SevenNet-0 (machine-learned potential) predicts that As substituting for Si in TiRuSi [Pnma] (1 in 8) has an energy of substitution of 0.33 eV.